{"formula": "Hf3ZrSe4H8", "sg": "R3m", "xc": "DFT (PBEsol)", "V/N [Å³/atom]": 11.7}
{"formula": "ordered Zr0.75Ti1.25Si", "sg": "Pm", "xc": "r2SCAN meta-GGA", "V/N [Å³/atom]": 17.0}
{"formula": "Ga2ZnS2Se2", "sg": "P1", "xc": "HSE06 hybrid DFT", "V/N [Å³/atom]": 22.8}
{"formula": "TaNbSn", "sg": "I4mm", "xc": "r2SCAN+SOC", "V/N [Å³/atom]": 19.0}
{"formula": "Ba2Sr3Nb4O15", "sg": "P3m1", "xc": "DFT (PBEsol)", "V/N [Å³/atom]": 13.5}
{"formula": "Sr4Pt2Au", "sg": "R-3m", "xc": "PET-OMAD-S (machine-learned potential)", "V/N [Å³/atom]": 28.0}
{"formula": "PtNiNb4", "sg": "P2/m", "xc": "MACE-MPA-0 (machine-learned potential)", "V/N [Å³/atom]": 16.4}
{"formula": "CaSr2", "sg": "I4/mmm", "xc": "r2SCAN+D4", "V/N [Å³/atom]": 51.5}